## ClH2HgN [Pmma, #51], freestanding sheet, 2L
HSE06+D3 results
cleavage energy: 1.57 J/m2

## PtSe3TeV [Pm, #6], freestanding sheet, 2L
rVV10 results
cleavage energy: 0.52 J/m2

## h-BN [P63/mmc], sheet, 3 layers
DFT-LDA results
cleavage energy: 0.16 J/m2

## ordered Sn0.5Ge0.5Se2 [P2/m, #10], freestanding sheet, layer number N = 1
r2SCAN+D3(BJ) results
cleavage energy: 0.31 J/m2

## S2Se3TeZr3 [Cm, #8], freestanding sheet, 2L
r2SCAN+D3(BJ) results
cleavage energy: 0.34 J/m2

## HfS2 [R-3m], sheet, 1 layer
MACE-MPA-0+D3(BJ) (machine-learned potential) results
cleavage energy: 0.36 J/m2

## HfPt2S6 [R-3, #148], freestanding sheet, layer number N = 1
vdW-DF3-opt1 results
cleavage energy: 0.30 J/m2

## I4LiSc [C2/m, #12], freestanding sheet, layer number N = 1
rVV10 results
cleavage energy: 0.27 J/m2

## InS [R-3m, #166], freestanding sheet, layer number N = 1
r2SCAN+D3(BJ)-ATM+SOC results
cleavage energy: 0.22 J/m2

## At2Br [C2, #5], freestanding sheet, 4L
rVV10 results
cleavage energy: 0.32 J/m2

## GaInSTe [R3m, #160], freestanding sheet, 2L
r2SCAN+D3(BJ) results
cleavage energy: 0.30 J/m2

## HfSe3 [P21/m, #11], freestanding sheet, 2L
rVV10 results
cleavage energy: 0.41 J/m2

## Ca2HgI4 [R-3m, #166], freestanding sheet, 2L
DFT-LDA results
cleavage energy: 0.12 J/m2

## HgSe [Pnma], sheet, 3 layers
rVV10 results
cleavage energy: 0.52 J/m2

## HfPt3Se8 [C2/m, #12], freestanding sheet, layer number N = 1
HSE06+D3 results
cleavage energy: 0.27 J/m2

## Br2NbS2 [C2/m, #12], freestanding sheet, layer number N = 1
HSE06+D3 results
cleavage energy: 0.19 J/m2